DFT results

* 4H-SiC (P63mc), B on C's site next to vanadium (V, which isn't a vacancy) on Si's site, 4H polytype, charge -1, spin 1/2, on the quasi-cubic site of C and the quasi-cubic site of Si, about Cs symmetry, nucleus: C with 3 Si at 1.85 to 1.86 Å and 1 V at 1.97 Å, 1.97 Å from the atom with the most spin, mean of 2 alike: r2SCAN on HSE06 geometries (remark: a mean over unlike nuclei or directions; sensitive to the k-mesh; in a test radical the isotropic part was over 25% off the all-electron value) carbon-13 contact hyperfine coupling -13.7 MHz, dipolar ¹³C hyperfine coupling constant T (A∥ = a_iso + 2T) 0.69 MHz